Compound; Symmetry; System; Method; Result
double perovskite La2MgGeO6; -; aluminum substituting for germanium; r2SCAN with HSE06 band edges; "unpaired electron count at charge +1 0.00; unpaired electron count at charge 0 1; unpaired electron count at charge -1 0.00"
W3NiB3; Cmcm, no. 63; (130) surface plane, terminated by 2 B over W2B; r²SCAN; tensile surface stress τ averaged over in-plane directions 5.3 N/m
Cu2ZnSnSe3S; P1; N on S's site; DD-RSH-CAM; "(0/-) defect level above the top of the valence band 0.74 eV; (0/-) defect level below the bottom of the conduction band 0.46 eV"
wurtzite BeSe; P63mc; N on Se's site; r2SCAN with HSE06 band edges; "(0/-) defect level above the top of the valence band 0.19 eV; (0/-) defect level below the bottom of the conduction band 3.93 eV"